Calculated properties

Calculations on MgHg2ZnTe4 in No. 115 (-1% axial strain in the [001] direction) with DD-RSH-CAM yield a computed minimum direct band gap of 1.333 eV. Calculations on Cs2PF6 in No. 225 with SevenNet-0 (machine-learned potential) yield a V/N of 34.1 A^3/atom. With LDA, we obtain for Ta3ReS8 in No. 187 a density of states N(E) averaged over approximately E_F ± 0.4 eV of 0.610 states/eV per atom. Calculations on Cs2Cu2ZrTe4 in No. 1 with revPBE0 (remark: doubtful: it includes the strain energy of another functional's geometry) yield a relative energy taking the C222 atomic ordering with 100% unlike-species pairs as zero of 106.8 meV atom⁻¹. With r²SCAN, we obtain for HfTi2Cu4Si4 in No. 44 a V/N of 13.9 A^3/atom. Calculations on VAg in P21/m with MACE-MPA-0 (machine-learned potential) (remark: doubtful) yield a formation energy per atom of 0.22 eV atom⁻¹. With PBEsol, we obtain for KBaBi in P-62m a G_Hill of 12.49 GPa, a Young's modulus (Voigt–Reuss–Hill average) of 31.48 GPa, a stiffness matrix element C11 of 36.28 GPa, a stiffness matrix element C12 of 14.30 GPa and a stiffness matrix element C13 of 13.61 GPa. Calculations on TlHgNO3Cl2 in P63/mmc with SG4 (remark: doubtful: it relaxed to a cell whose proportions differ from the given one's by over 8%) yield a computed bandgap energy of 3.07 eV. With rev-vdW-DF2, we obtain for Hf2Te3SeCl4 in No. 8 a V/N of 27.3 A^3/atom. With LDA, we obtain for Y2FeC2 in C2/m (spins alternating (100) planes) (remark: doubtful: it includes the strain energy of another functional's geometry) an E − E_FM (reference started ferromagnetic) of 18.04 meV per Fe atom. Calculations on Zn3Se2Te in No. 156 with Stillinger-Weber (force field) yield a stiffness matrix element C44 of 25.51 GPa, a Poisson's ratio (Hill) of 0.316, a speed of sound (longitudinal, polycrystalline) of 4.729 km/s, a transverse acoustic velocity v_T in polycrystalline form of 2.451 km/s and a Debye temperature derived from elastic moduli of 280.3 K. Calculations on Sr2MnN2O8 in No. 12 with PBEsol+DMFT yield a maximum dynamically screened moment of a d shell in the paramagnetic state of 4.832 μ_B and a maximum short-time (τ = 0) d-shell moment of 4.849 μ_B. Calculations on CaLaIrZn in Amm2 (-1.5% uniaxial strain along [001]) with HSE06 yield a density of states N(E) averaged over approximately E_F ± 0.2 eV of 0.505 states/eV per atom, an average band velocity magnitude at E_F of 4.278 10⁵ m/s, an E_strain of 0.947 meV atom⁻¹ and an axial stress under uniaxial loading (tensile positive) of -0.841 GPa. Calculations on Fe6PtPdNi2 in No. 99 (under biaxial strain of -4.5% in the (001) plane) with TM yield a magnetization M of 1.79 μ_B/atom. Calculations on NbSeSH in R3m (-4.5% uniaxial strain along [11-20]) with r2SCAN+D3(BJ) yield a computed bandgap energy of 1.61 eV. Calculations on RuCo2PdNi4 in No. 115 with r²SCAN yield a computed bandgap energy of 0.00 eV.